Simulation summary

MnMgC₂O₆ (R3̄), under biaxial strain of -1.5% in the (101̄0) plane, other dimensions fixed by SOGGA11 → largest spin moment on one atom 4.580 μB
potassium hexafluoroiridate(V) (KIrF₆) (R3̄m) by Hartree-Fock → largest spin moment on one atom 1.383 μB
NiIrBa₂O₆ (Fm3̄m), under biaxial strain of +3% in the (001) plane, other dimensions fixed by r²SCAN → largest spin moment on one atom 1.754 μB
L12 CrNi3 (Pm-3m) by HSE06 → largest spin moment on one atom 3.244 μB